Calculated properties

When the etch step CH3Cl(g) → CH3 (on 1 As) + Cl (on 1 In) (CH3Cl breaking its C-Cl bond) on unpassivated In<sub>0.5</sub>Ga<sub>0.5</sub>As(110) surface (1.46 nm² cell) is calculated with r2SCAN+rVV10 (remark: the alloy is an ordered stand-in), the change Δp in the outward component of the cell's electric dipole moment from the starting surface to the activated complex is -0.02 e Å and the change Δp in the outward component of the cell's electric dipole moment from the starting surface to the final state with products adsorbed is -0.17 e Å.

When the reactant complex of the gas-phase abstraction Co(tmeda)Cl2 + Cl → Co(CH3N(CH3)CH2CHN(CH3)CH3)Cl2 + HCl (triplet; tmeda: tetramethylethylenediamine) is calculated with PW6B95-D3(BJ)//ωB97X-D3(BJ) (remark: not checked against measurements), the enthalpy relative to the separated reactants at 298 K is -112.0 kJ mol⁻¹.

We ran LAK with a full core hole on r2SCAN geometries on an O atom (neighbours Ga at 1.85 Å (which has 4 O), Ga at 1.88 Å (4 O), Ga at 1.89 Å (5 O); 3.83 Å from the defect) at an O vacancy (charge +2; the missing O was bonded to 1 In and 2 Ga; nearest metals Ga at 2.1 Å, In at 2.1 Å, Ga at 2.6 Å, Ga at 3.0 Å and In at 3.5 Å) in amorphous In-Ga-Zn oxide (In:Ga:Zn = 1:4:1) (remark: such values missed their lab check; a learned potential made the glass) and found that its O K-edge XAS onset shift vs. the same atom in the defect-free structure is 0.39 eV and its O K-edge XANES centroid shift (same atom, with defect minus without) is -0.30 eV.

We ran G0W0@ωB97X-D3(BJ)//ωB97X-D3(BJ) on gaseous PtBr2(CO) (name: dibromo(carbonyl)platinum) (remark: not checked against measurements) and found that its binding energy of the occupied level numbered 1 from the HOMO, degenerate sets counted once is 9.5 eV, its binding energy of the occupied level numbered 2 from the HOMO, degenerate sets counted once is 9.9 eV, its binding energy of the occupied level numbered 3 from the HOMO, degenerate sets counted once is 10.9 eV, its binding energy of the occupied level numbered 4 from the HOMO, degenerate sets counted once is 11.0 eV, its binding energy of the occupied level numbered 5 from the HOMO, degenerate sets counted once is 11.2 eV and its binding energy of the occupied level numbered 6 from the HOMO, degenerate sets counted once is 11.3 eV.

When an O atom (bonded to 3 In; 3.84 Å from the defect) at interstitial H (charge -1; as a hydroxyl; nearest metals In at 2.4 Å, Ga at 2.5 Å, In at 2.8 Å, In at 2.8 Å and In at 3.2 Å) in amorphous 2:1:1 indium-gallium-zinc oxide is calculated with DFT (r2SCAN) (remark: not checked against measurements; a learned potential made the glass; it may ionize in a larger cell; metals trap two of the electrons, and in HSE06 such forms are almost never as stable as charge +1; includes a lasting rearrangement of the glass; without the cell's charged background, about 0.2 eV higher per unit of positive charge; with the core hole its sign may differ), the initial-state O 1s binding energy relative to the average for oxygen in the defect-free film is -0.06 eV and the initial-state contribution to the O 1s binding energy shift, referenced to the same atom with no defect present is 0.04 eV.

When the reaction Et* → CH2=CH2* + H* (ligand's decomposition on a metal; following C2H6 → Et* + H) on Rh(111) clean surface (0.99 nm² cell) is calculated with RPBE//r2SCAN+rVV10 (remark: not checked against measurements; its electronic state is in doubt; r2SCAN+rVV10's magnetism here may be an artefact), the energy change of the reaction is -0.09 eV and the reaction energy to the product, at the best site found is -0.19 eV.

When the gas-phase ligand exchange Pt(CH<sub>3</sub>)<sub>2</sub>(cod) + Zn(C<sub>2</sub>H<sub>5</sub>)<sub>2</sub> ⟶ Pt(C<sub>2</sub>H<sub>5</sub>)(CH<sub>3</sub>)(cod) + Zn(C<sub>2</sub>H<sub>5</sub>)(CH<sub>3</sub>) (cod: 1,5-cyclooctadiene) is calculated with PW6B95-D3(BJ)//ωB97X-D3(BJ) (remark: not checked against measurements), the enthalpy of reaction at 298 K is -11.5 kJ mol⁻¹.

When one impact of a neutral 35 eV Ar atom on initially bare Si(100), with buckled dimers (p(2×2)), after adding 10.2 Cl per nm² (incident along the normal, on a line that passes 1.55 Å from Cl 0.7 Å below the top and 1.81 Å from Cl 1.9 Å below the top, slab at 0 K, at the moment of the greatest force on the projectile) is calculated with RPBE on r2SCAN geometries (remark: not checked against measurements; one trajectory, not a mean), the P.E. w.r.t. the resting slab and a non-interacting projectile is 9.36 eV.